Calculated properties

Crystal, Case, Method, min. Rh-C distance (centre to ligand) [Å], Longest Rh(center)–C(ligand) distance [Å], Distance from the rhodium centre to a ligand oxygen atom [Å], C–Rh–Cp bond angle [degrees], ∠C–Rh–O [degrees], Cp(centroid)–Rh–O [degrees]
gaseous RhCp(CO)(thf)⁺, "doublet, cation of: carbonyl(cyclopentadienyl)(tetrahydrofuran)rhodium", ωB97X-D3(BJ), 1.932, 2.251, 2.091, 128, 96, 136